Calculated properties

tetragonal ThGeO<sub>4</sub>(001) (space group I4<sub>1</sub>/a), 14.3-Å-thick slab
functional: r2SCAN
surface energy σ: 1.08 J m-2

hexagonal Cs<sub>6</sub>O<sub>2</sub>ICl (space group P-6m2)
functional: rSCAN
average electron effective mass: 0.38 m_0

Mo(111), 4.5-Å-thick slab
functional: PBE
remark: doubtful: it includes the strain energy of another functional's geometry
surface energy σ: 3.01 J m-2
measured: Mo (bcc, Im-3m): mean surface energy = 2.2 J/m²

orthorhombic Co<sub>3</sub>NiB<sub>2</sub> (space group Cmmm), Fe on the Co site (FeCo) (site 3 of 3), substitution level 1/18
functional: PBEsol
ΔE<sub>sub</sub>: -0.19 eV

trigonal Mo<sub>4</sub>S<sub>4</sub>SeTe<sub>3</sub> (space group P3m1), vanadium on the Mo site (next to 6 S), 8.33% V substitution
functional: PBE+D3(BJ)
lattice constant a: 3.291 Å
c lattice constant: 25.38 Å
average distance from the impurity site to the 6 nearest atoms: 2.378 Å
relative change in volume per atom: -0.632 %

HfPbSi4N8 (space group P1)
functional: PBEsol
calculated electronic band gap: 0.90 eV

trigonal Sn<sub>2</sub>GePb(11-20) (space group P3m1), 4.6-Å-thick slab
functional: PET-OMat-S (machine-learned potential)
surface energy σ: 0.40 J m-2

orthorhombic CrAlO<sub>2</sub>Cl<sub>2</sub> (space group Pmm2)
functional: MACE-MPA-0+D3(BJ) (machine-learned potential)
Hill shear modulus: 19.89 GPa
aggregate Young's modulus Y (VRH): 49.79 GPa
VRH Poisson's ratio: 0.252

orthorhombic ordered InSe<sub>0.5</sub>S<sub>0.5</sub>(100) (space group Pmn2<sub>1</sub>), 8.2-Å-thick slab
functional: SCAN
ionisation energy: 5.98 eV

monoclinic SnPt<sub>2</sub>Se<sub>6</sub> (space group C2/m), two-dimensional (2D) nanosheet, thickness 1 layer
functional: LDA
ionisation energy: 5.60 eV

rhombohedral ordered AlAs<sub>0.2</sub>Sb<sub>0.8</sub> (space group R3m)
functional: PET-OMat-S (machine-learned potential)
minimum optical phonon frequency ω<sub>min</sub> at the Γ point (imaginary modes negative): 38.03 cm⁻¹

tetragonal Ni<sub>6</sub>InAs (space group P4/mmm)
functional: LDA
N(E) within ~0.4 eV of E<sub>F</sub>: 0.780 states/eV per atom

rhombohedral PtNiCuAl<sub>3</sub> (space group R3m), Zn on the Al site (ZnAl) (next to 3 Al, 3 Cu, 3 Ni and 1 Pt), substitution level 1/12
functional: PET-MAD-S 1.6 (machine-learned potential)
ΔE<sub>sub</sub>: 0.71 eV

Ga3SbS4 (space group I4/mmm)
functional: LAK
N(E) within ~0.4 eV of E<sub>F</sub>: 0.358 states/eV per atom

InGaSeTe (space group Cm)
functional: PET-OMAD-S+D3(BJ) (machine-learned potential)
remark: doubtful: it relaxed to a cell whose proportions differ from the given one's by over 8%
formation energy: -0.32 eV/atom

S1 Se1 Te2 Zn4 (space group P3m1, No. 156), neutral S antisite on the Te site (S_Te) (site 2 of 2), cell size N_atoms = 32
functional: LAK
calculated largest energy gap near the Fermi level: 1.050 eV
calculated energy separation between the highest filled and lowest empty states: 1.050 eV